Calculated properties

optB88-vdW//rev-vdW-DF2 predicts that CH2CO(ads) → CH2C(ads) + O(ads) on the Mo(111) surface (remark: not checked against measurements) has a reaction energy with each species adsorbed separately of -1.06 eV.

RPBE//rev-vdW-DF2 predicts that the reaction Ni(Me-amd)* + O* → Ni* + CH3NC(CH3)(O)NCH3* on Ni(111) (Me-amd: N,N'-dimethylacetamidinate) (remark: this method puts whole depositions too far uphill) has a reaction energy with each species adsorbed separately of 1.62 eV.

r²SCAN+rVV10 gives the etch step (*Ge)(*Si)SiCl2 + H(g) → (*Ge)SiHCl2 + *Si• (H• breaking the Si-Si back bond; once the site has reacted with 1 Cl2) on Si0.5Ge0.5(100)-(2×1), with one Cl on each dimer atom (1.22 nm² cell) (remark: not checked against measurements; includes the strain of a crowded layer; one random arrangement of the alloy; other bonds change too) a ΔE from the separated reactants to the product of -1.91 eV.

RPBE//rev-vdW-DF2 predicts that AlH2Br(a) → AlH2(a) + Br(a) on the Al-terminated (110) face of Al3Ta (remark: this method puts whole depositions too far uphill) has a reaction energy with each species adsorbed separately of 0.49 eV.

optB88-vdW//rev-vdW-DF2 gives the reaction SiCl3N(CH3)2* → SiCl2N(CH3)2* + Cl* on Si-terminated TiSi(210) (axes b < c < a) (remark: not checked against measurements) a reaction energy with each species adsorbed separately of -1.47 eV.

rev-vdW-DF2//r²SCAN+rVV10 predicts that the reaction N-H* + MoCl5 → N-MoCl4* + HCl at a full inhibitor layer of acetylacetone (enol) (bound by Hacac + NH2* → C5H7O2* + NH3; 3.4 per nm²), less one molecule per cell, on a-Si3N4 surface bearing 4.3 NH2 groups and 4.3 NH groups per nm² (supercell area of 1.16 nm²) (remark: not checked against measurements; its edge-sharing tetrahedra may be unusually reactive; one patch of a glass that a learned potential made; the slab has a lower form) has a reaction energy between isolated reactants and isolated products of -0.21 eV.

optB88-vdW//r²SCAN+rVV10 gives the reaction C4H10O3P* + H2 → BuPO3H2 + H* at a full inhibitor layer of butylphosphonic acid (bound by BuPO3H2 → PC4H10O3* + ½ H2; 5.7 per nm²) on bare Ru(0001) surface (supercell area of 1.57 nm²) (remark: r2SCAN+rVV10 missed its lab check on layers' densities and losses; other bonds change too) a reaction energy between isolated reactants and isolated products of 1.45 eV and a desorption energy E_des of the gas-phase product of 0.83 eV.

r²SCAN+rVV10//rev-vdW-DF2 predicts that the reaction CN* → C* + N* on Si-terminated IrSi(011) (axes b < a < c) (remark: not checked against measurements) has a reaction energy with each species adsorbed separately of 2.01 eV.